Computed values

G0W0@r2SCAN gives cristobalite-type BPO4 (space group I-4) a minimum direct gap from r²SCAN-based G₀W₀ of 11.54 eV and a smallest vertical gap minus band gap by single-shot GW on r2SCAN orbitals of 0.27 eV.